Ga₄InAs₂Sb₃ (Imm2); r2SCAN-L (remark: doubtful: it includes the strain energy of another functional's geometry); formation energy -0.27 eV/atom
intermetallic Cr₄Al₁₁ (P1̄), +2.4% [100] uniaxial strain; DFT-PBEsol; net magnetic moment 0.29 μB/atom
Cu2CdSnS3Se (Cm), Cm order with 50% unlike pairs; DFT-r2SCAN; formation energy -0.43 eV/atom
palladium platinum selenide PdPt₃Se₈ (R3̄), +1.6% biaxial strain parallel to (0001); GFN1-xTB (tight binding); density of states within about 0.4 eV of the Fermi level 0.478 states/eV per atom; energy relative to the unstrained cell 3.458 meV/atom; mean in-plane stress, positive in tension 1.656 GPa
Bi₂O₂ClBr, atomically thin sheet, under an in-plane biaxial strain of -1%; SevenNet-l3i5+D3(BJ) (machine-learned potential) (remark: without LO-TO splitting); highest zone-center phonon frequency 540 cm-1
Pb₂MgCdSn₂Se₆ (C2); DFT-HSE06; lattice constant a 7.315 Å; lattice constant b 12.61 Å; lattice constant c 7.318 Å; density 6.642 g/cm³; mean distance to the nearest neighbour 2.851 Å; β of the conventional cell 110.8 °
intermetallic Ti₂W₃ (R3̄m); PBEsol+DMFT; largest lasting moment of a d shell in the paramagnet 0.192 μB; largest instantaneous moment of a d shell 1.612 μB; mass enhancement of the quasiparticles 1.119
sodium hexafluorozirconate (P3̄1m); DFT-r2SCAN; formation energy -3.63 eV/atom
cadmium zinc sulfide Cd₃ZnS₄ (R3̄m); DFT-HSE06; onset of strong absorption (10 per μm) 3.383 eV; reflectance at 589 nm 24.00 %; refractive index at 589 nm 2.921; extinction coefficient at 589 nm 0.008; refractive index at 193 nm 1.663; extinction coefficient at 193 nm 2.158
intermetallic Ti₄Mn₃Fe (I4/mmm), -0.8% [001] uniaxial strain; DFT-PBEsol; density of states within about 0.4 eV of the Fermi level 1.048 states/eV per atom; energy relative to the unstrained cell 0.879 meV/atom; uniaxial stress, positive in tension -2.644 GPa
MoSi₃C₄ (Fmm2), Amm2 site ordering; DFT-r2SCAN; volume 11.2 Å³/atom
RhFe7 (Fm-3m); DFT-r2SCAN; net magnetic moment 2.64 μB/atom
Ba₂CoSeO₆ (Fm3̄m); PET-OMat-S (machine-learned potential); lowest optical phonon at the zone centre (negative if imaginary) 127.5 cm⁻¹
SbPTe₂S₄ (P1), in the AsPTe₂S₄ lattice; DFT-PBEsol; hole mass (harmonic mean over directions) 0.612 m_e
sodium lithium gallium carbide Na₃LiGa₄C₄ (P6̄m2); DFT-HSE06; formation energy 0.36 eV/atom
Sc2InAlN4 (P4mm); DFT-PBEsol; formation energy -1.24 eV/atom